Calculated properties

1. V2NiPd8 (space group C2/m, monoclinic): r2SCAN formation energy from the elements -0.17 eV per atom
2. KSc3Te5 (space group C2/m, monoclinic): r²SCAN+rVV10 average Bader volume per K atom 24.6 Å3, average Bader volume per Sc atom 11.8 Å3, average Bader volume per Te atom 44.7 Å3
3. MgZrV2O6 (space group P1): r²SCAN+U G 85.0 GPa, Young modulus 221 GPa, Poisson ratio 0.30, mass density 4.82 g/cm³, bulk modulus 185 GPa, A^U 0.08
4. Fr2NaPbF6 (space group Fm-3m): r2SCAN E_above_hull 27 meV/atom, mass density 6.71 g/cm³, heat of formation with spin-orbit effects included -2.654 eV per atom
5. La2MgPt4Sn3 (space group P-4m2): r2SCAN EFG tensor eigenvalue V_zz for La 3.10 ×10²¹ V/m², asymmetry parameter η of the La EFG tensor 0.90, absolute value of the nuclear quadrupole coupling constant of lanthanum 15.4 MHz, highest pure quadrupole resonance frequency of lanthanum 3.02 MHz, EFG tensor eigenvalue V_zz for Mg 1.01 ×10²¹ V/m², asymmetry parameter η of the Mg EFG tensor 0.00
6. Cs3Pb2PaS6 (space group C2/m, monoclinic): r²SCAN+rVV10 energy offset between the first and second valence bands 0.53 eV
7. LaMgAu2Ga (space group I-4m2, tetragonal): r2SCAN shortest Au–Ga bond length 2.69 Å, shortest Mg–Au bond length 2.69 Å, shortest La–Au bond length 3.30 Å
8. Na2GeO3 (space group Cmc21): r2SCAN elastic tensor component C11 118 GPa, elastic tensor component C12 54.6 GPa, elastic tensor component C13 34.2 GPa, elastic tensor component C22 98.3 GPa, elastic tensor component C23 37.3 GPa, elastic tensor component C33 88.2 GPa
9. BiTeAt (space group P3m1, trigonal): r²SCAN+rVV10 mean energy of the filled tellurium 5p states measured from the valence band edge -1.95 eV, number of electrons in occupied 6p states per At atom 5.2, mean energy of the filled astatine 6p states measured from the valence band edge -1.87 eV
10. LiSrLuS3 (space group C2/m, monoclinic): r2SCAN elastic tensor component C11 117 GPa, elastic tensor component C12 29.6 GPa, elastic tensor component C13 37.2 GPa, elastic tensor component C22 130 GPa, elastic tensor component C23 34.7 GPa, elastic tensor component C33 101 GPa
11. HfZnSi (space group Pnma, orthorhombic): r2SCAN ε″ (interband, 3 eV) 16, ε″ (interband, 5 eV) 12
12. CaMg3O4 (space group Pmmm): r2SCAN ratio of bulk modulus to shear modulus 1.35, speed of longitudinal sound waves 9.19 km/s, transverse acoustic velocity 5.61 km/s, average acoustic velocity 6.19 km/s, Debye temperature T_D 842 K, minimal lattice thermal conductivity (k_min) 2.4 W/m·K